DFT results

hybrid DFT (HSE06) run on Ta3V3CN2 (space group P3m1) finished: formation energy per atom = -0.83 eV atom⁻¹
DFT (LDA) run on PdTeSe (space group P3m1) finished: electronic DOS in a window of about ±0.2 eV centered on the Fermi energy = 0.458 states/eV per atom, mean Fermi speed = 5.962 10⁵ m/s